First-principles data

[BEEF-vdW on rescaled rev-vdW-DF2 geometries] (112) slab of tetragonal MoSi2 with one N atom substituted at the Mo site 1.1 Å below its Si-terminated surface, N moves off-site on relaxation (remark: the same calculation in rev-vdW-DF2 missed its lab check on pure metals): E_subst for N replacing Mo, with μ(N) = E(NH3, gas) − (3/2)E(H2, gas) and μ(Mo) = E(solid Mo) per atom = 3.08 eV, segregation energy relative to the equivalent site 5.0 Å below the surface (negative if this site is favored) = -2.14 eV
[rev-vdW-DF2] tin substituted for one silicon atom 4.2 Å beneath the silicon-terminated (011) surface of RhSi with the MnP-type structure, axis convention b < a < c (remark: this method missed its lab check on pure metals): Sn-for-Si substitution energy vs. α-Sn(s) and Si(s) = 1.53 eV
[r2SCAN+rVV10 on rescaled rev-vdW-DF2 geometries] (112) slab of tetragonal WSi2 with one Hf atom substituted at the W site 3.1 Å below its Si-terminated surface (remark: the same calculation in rev-vdW-DF2 missed its lab check on pure metals): E_sub (Hf replacing W, solid Hf and W as references) = 0.14 eV, segregation energy relative to the equivalent site 5.1 Å below the surface (negative if this site is favored) = -0.36 eV
[rev-vdW-DF2] one Sb atom replacing one Si atom 4.2 Å under the Si-terminated (10-12) face of TaSi2 (remark: this method missed its lab check on pure metals): E_subst for Sb replacing Si, with μ(Sb) = E(SbH3, gas) − (3/2)E(H2, gas) and μ(Si) = E(solid Si) per atom = 0.20 eV
[r2SCAN+rVV10 on rescaled rev-vdW-DF2 geometries] Ti substituting for one Si atom in the outermost atomic layer of Si-terminated NiSi2(111), Ti moves off-site on relaxation (remark: the same calculation in rev-vdW-DF2 missed its lab check on pure metals): E_sub (Ti replacing Si, solid Ti and Si as references) = 0.11 eV, segregation energy relative to the equivalent site 4.6 Å below the surface (negative if this site is favored) = 0.59 eV
[BEEF-vdW on rescaled rev-vdW-DF2 geometries] single molybdenum solute atom on a substitutional site 4.1 Å below the (111) surface of copper (remark: the same calculation in rev-vdW-DF2 missed its lab check on pure metals): E_sub (Mo replacing Cu, solid Mo and Cu as references) = 1.85 eV
[RPBE on rescaled rev-vdW-DF2 geometries] Sb in place of one Ru atom in the top plane of the Ru(10-10) surface (remark: the same calculation in rev-vdW-DF2 missed its lab check on pure metals): E_subst for Sb replacing Ru, with μ(Sb) = E(SbH3, gas) − (3/2)E(H2, gas) and μ(Ru) = E(solid Ru) per atom = -2.80 eV, segregation energy relative to the equivalent site 4.6 Å below the surface (negative if this site is favored) = -2.77 eV
[RPBE on rescaled rev-vdW-DF2 geometries] one platinum atom incorporated on the aluminum sublattice of NiAl at 2.1 Å below the Al/Ni-terminated (110) face (remark: the same calculation in rev-vdW-DF2 missed its lab check on pure metals): E_sub (Pt replacing Al, solid Pt and Al as references) = 0.70 eV, segregation energy relative to the equivalent site 4.2 Å below the surface (negative if this site is favored) = 0.12 eV